Computed values

Calculations on P1 Pd1 (space group P63/mmc) with DFT-r2SCAN yield an energy of formation of -0.3 eV/atom.

Calculations on Ag2 Ge1 Mg1 Te4 (space group I-42m) (temperature: 900, bands: hse06, doping: 19) with r²SCAN's bands fitted to HSE06's (with spin-orbit coupling) yield a band gap of the bands used, in HSE06 with spin-orbit coupling, negative for an overlap of 0.61 eV.

Calculations on the (1-11) surface of SiB2C4SOClF27 (space group P1) with r²SCAN+D4 yield a surface energy of 0.1 J/m2.

Calculations on L10 ZrHg (space group P4/mmm) with DFT-PBEsol yield a density of 11.84 g/cm³, an energy above competing phases of -61 meV/atom and a states at Fermi level of 0.98 per eV per atom.

With r²SCAN+rVV10, we obtain for Ge1 Te5 Tl2 (space group I4/mcm) an energy of formation of -0.2 eV/atom.

With DFT-r2SCAN, we obtain for HfGe2 (space group Fddd) a density of 10.19 g/cm³, an energy above competing phases of 48 meV/atom, a cohesive energy of 5.14 eV/atom and a states at Fermi level of 0.32 per eV per atom.

Calculations on Cs3Al3OSe4S (space group P-1) with DFT-r2SCAN yield an electronic permittivity by r2SCAN of 3.32.

With DFT-r2SCAN, we obtain for P1 Ru1 (space group P-1) a volume of 13 Å³/atom.

With DFT-r2SCAN, we obtain for As1 Si1 Ti1 (space group P4/nmm) a shear modulus of 100 GPa and a Young's modulus of 241 GPa.

With DFT-r2SCAN, we obtain for O2 Ta3 (space group P4/mmm) a net moment of 0.0 μB/atom.

With DFT-r2SCAN, we obtain for the (111) Sc1 Sn1 Te1 surface (space group P4/nmm) a surface energy of 0.5 J/m2.

With DFT-r2SCAN, we obtain for the (110) ordered ZnTe0.5S0.5 surface (space group I-42d) a surface energy of 0.4 J/m2.

Calculations on B4 Co1 Sc1 (space group Pbam) with DFT-r2SCAN yield a shear modulus of 186 GPa and a Young's modulus of 441 GPa.

With r²SCAN+rVV10, we obtain for Bi1 F2 Sr2 (space group I4/mmm) a volume of 23 Å³/atom.

Calculations on Ag3Cd3In (space group Ama2) with DFT-PBEsol yield an energy of formation of -0.1 eV/atom.

Calculations on Mn1 O12 V5 (space group P1) with r²SCAN+U, with HSE06's ε∞ yield a highest vibration at Γ, with the longitudinal shift of 881 cm⁻¹ and a largest principal refractive index of 2.86.

With DFT-r2SCAN, we obtain for Nb2 S1 Tc1 (space group P21/m) (spin-paired calculation) an energy of formation of -0.6 eV/atom.

Calculations on Al1 I2 Pt5 (space group I4/mmm) with r²SCAN+D4 yield a volume of 20 Å³/atom.

Calculations on B3 N1 O11 Si4 (space group P-6) with DFT-r2SCAN yield a shear modulus of 29 GPa and a Young's modulus of 70 GPa.

With r²SCAN+rVV10, we obtain for Cl1 S1 Ti1 (space group Pmmn) a net moment of 0.0 μB/atom.

With DFT-HSE06, we obtain for I1 In1 (space group Fm-3m) a calculated band gap of 1.5 eV.

Calculations on C2 N5 Nb3 Ti4 (space group R-3m) with DFT-r2SCAN yield a net moment of 0.0 μB/atom.

Experimentally, TaSi2 (P6222) has a work function of 4.71 eV (298 K). With DFT-r2SCAN, we obtain for the (11-20) C40 TaSi2 surface a work function of 4.3 eV.

Calculations on I2 Mg1 Sb2 (space group R-3m) with DFT-HSE06 yield a least vertical distance from the electrons' band to the next, near its edge, in HSE06, up to 5 eV of 0.46 eV.